Calculated properties

compound, symmetry, case, functional, remark, result
orthorhombic Hf0.5Zr0.5O2(100)/amorphous SiO2 stack, -, Si atom (bonded to 3 O at 1.61 to 1.66 Å and 1 Si at 2.27 Å; 2.6 Å from the defect's centre; 1.6 Å into the amorphous SiO2 from the interface) at an O vacancy (charge 0; 0.6 Å into the amorphous SiO2 from the interface) in a stack, PBEsol ΔSCF on HSE06 geometries, atoms' shifts narrowly missed their lab check; one small model of the interface; the alloy is an ordered stand-in; includes a wider rearrangement of the stack; the frozen core made Si's shifts 12% too large in test molecules, silicon 2p binding energy minus its average over the interior of the amorphous SiO2 lacking the defect -1.35 eV; Si 2p initial-state shift with respect to the average binding energy in the interior of the amorphous SiO2 without the defect -0.60 eV; final-state relaxation component of the silicon 2p photoemission shift from the average line inside the amorphous SiO2 before the defect is introduced -0.75 eV
4H-SiC, "P6_3mc, hexagonal", "complex formed by antisite silicon on the carbon sublattice and a chlorine-on-carbon substitution (SiC–ClC), 4H polytype, charge +3, on the C site with 4 Si at 1.89 Å, atom: Si with 4 Si at 2.12 to 2.17 Å, part of the defect", HSE06 ΔSCF on r2SCAN geometries, such values missed their lab check; the frozen core may make Si's shifts 10 to 20% too large, Si 2p core-level binding energy shift relative to the average over Si sites in the perfect crystal -1.75 eV
diamond cubic Si, "Fd-3m, cubic", "complex formed by a substitutional tellurium dopant and a substitutional germanium dopant (TeSi–GeSi), charge 0, atom: Si with 3 Si at 2.34 Å and 1 Te at 2.63 Å, 2.6 Å from the defect", HSE06 ΔSCF on r2SCAN geometries, "such values missed their lab check; one k-point can split like atoms by about 0.3 eV; the frozen core may make Si's shifts 10 to 20% too large; less sure, as charge may have moved towards the hole", Si 2p XPS chemical shift relative to the defect-free host 0.26 eV
nitrided SiO2 on the polar faces of 4H-SiC, -, Si atom (bonded to 2 N at 1.78 to 1.82 Å and 2 C at 1.92 to 1.95 Å; 2.5 Å from the defect's centre; 1.3 Å into the 4H-SiC from the interface at the C face (000-1) of 4H-SiC) at an O vacancy (charge 0; 0.6 Å into the amorphous SiO2 from the interface at the C face (000-1) of 4H-SiC) in a stack, HSE06 ΔSCF, atoms' shifts narrowly missed their lab check; one small model of the interface; a lower structure may be missing; the frozen core made Si's shifts 12% too large in test molecules, Si 2p CLS vs. the mean BE inside defect-free 4H-SiC 1.30 eV
Si(001)–SiO2 interface, -, Si atom (bonded to 1 O at 1.69 Å and 3 Si at 2.35 to 2.36 Å; 1.8 Å from the defect's centre; 0.7 Å into the Si from the interface) at a regular Si-Si bond with added H (charge -1; 0.3 Å into the amorphous SiO2 from the interface) in a stack, r2SCAN ΔSCF on HSE06 geometries, atoms' shifts narrowly missed their lab check; one small model of the interface; the passivant doesn't stay bonded at the defect; the frozen core made Si's shifts 12% too large in test molecules, ΔEB(Si 2p) referenced to the mean EB inside the Si without the defect 0.61 eV
Si(001)–Si4O5N2 interface, -, "Si atom (bonded to 2 O at 1.66 to 1.75 Å, 1 N at 1.72 Å and 1 Si at 2.58 Å; 1.8 Å from the defect's centre; 1.3 Å into the amorphous Si4O5N2 from the interface) at an N vacancy (charge +1; 0.4 Å into the amorphous Si4O5N2 from the interface) in a stack", HSE06 ΔSCF, atoms' shifts narrowly missed their lab check; one small model of the interface; atoms move off their sites; the frozen core made Si's shifts 12% too large in test molecules, defect-induced shift in the Si 2p binding energy of the same atom 0.61 eV
HfO2/SiO2 on Si0.75Ge0.25(001) strained to Si, -, Si atom (bonded to 3 Si at 2.35 to 2.41 Å; 2.2 Å from the defect's centre; 7.3 Å into the Si0.75Ge0.25 from the Si0.75Ge0.25/SiO2 interface at the channel's lower face) at a Si vacancy (charge -1; spin moment 1 μB; 7.3 Å into the Si0.75Ge0.25 from the Si0.75Ge0.25/SiO2 interface at the channel's upper face) in a stack, HSE06 ΔSCF, "atoms' shifts narrowly missed their lab check; one small model of the interface; the alloy is an ordered stand-in; the mean of any spin-split line; includes a move of the unpaired electrons, which photoemission may not show; the frozen core made Si's shifts 12% too large in test molecules", defect-induced shift in the Si 2p binding energy of the same atom -0.90 eV
nitrided SiO2 on Si0.75Ge0.25(110) pseudomorphically strained to Si, -, Si atom (bonded to 2 Si at 2.35 to 2.37 Å and 1 Ge at 2.42 Å; 0.0 Å from the defect's centre; 0.6 Å into the Si0.75Ge0.25 from the interface) at a Si dangling bond (backed by two Si and one Ge) (charge -1; 0.6 Å into the Si0.75Ge0.25 from the interface) in a stack, HSE06 ΔSCF, atoms' shifts narrowly missed their lab check; one small model of the interface; the frozen core made Si's shifts 12% too large in test molecules, ΔBE(Si 2p) vs. the interior average of defect-free Si0.75Ge0.25 -1.42 eV
pseudomorphic Si0.5Ge0.5 on Si(001), -, Si atom (bonded to 2 Si at 2.35 to 2.61 Å and 2 Ge at 2.40 to 2.48 Å; 2.0 Å from the defect's centre; 4.6 Å into the Si0.5Ge0.5 from the interface) at a Si vacancy (charge -2; 3.5 Å into the Si0.5Ge0.5 from the interface) in a stack, HSE06 ΔSCF, atoms' shifts narrowly missed their lab check; one small model of the interface; the frozen core made Si's shifts 12% too large in test molecules, defect-induced shift in the Si 2p binding energy of the same atom -0.70 eV
cubic Y2O3, Ia-3, "Si on Y's site next to Si on Y's site, charge +2, on the Y site with 6 O at 2.25 to 2.33 Å, atom: Si with 4 O at 1.66 to 1.69 Å, part of the defect", PBEsol ΔSCF on r2SCAN geometries, such values missed their lab check; the frozen core may make Si's shifts 10 to 20% too large, ΔEB(Si 2p) relative to Si_Y (q = +1) 0.01 eV
amorphous SiO2 on amorphous InGaZnO4 (model 2), -, Si atom (bonded to 1 H at 1.48 Å and 3 O at 1.62 to 1.64 Å; bonded to the added H; 0.8 Å into the amorphous SiO2 from the interface) at an O vacancy with added H (charge +1; 0.1 Å into the amorphous SiO2 from the interface) in a stack, HSE06 ΔSCF, atoms' shifts narrowly missed their lab check; one small model of the interface; includes a wider rearrangement of the stack; the frozen core made Si's shifts 12% too large in test molecules, silicon 2p binding energy minus its average over the interior of the amorphous SiO2 lacking the defect -0.60 eV
B3 AlAs, -, "complex formed by a tellurium-on-arsenic substitution and a silicon-on-aluminum substitution (TeAs–SiAl), charge 0, atom: Si with 3 As at 2.41 Å and 3 Al at 2.93 to 2.94 Å, part of the defect", HSE06 ΔSCF on r2SCAN geometries, such values missed their lab check; one k-point can split like atoms by about 0.3 eV; the frozen core may make Si's shifts 10 to 20% too large, ΔEB(Si 2p) relative to Si_Al (q = +1) -1.59 eV
Si(001)–HfSiO4 interface, -, Si atom (bonded to 3 O at 1.60 to 1.65 Å and 1 Si at 2.39 Å; 1.3 Å from the defect's centre; 6.2 Å into the amorphous HfSiO4 from the interface) at an O vacancy (charge 0; 5.7 Å into the amorphous HfSiO4 from the interface) in a stack, HSE06 ΔSCF, atoms' shifts narrowly missed their lab check; one small model of the interface; the frozen core made Si's shifts 12% too large in test molecules, defect-induced shift in the Si 2p binding energy of the same atom -0.53 eV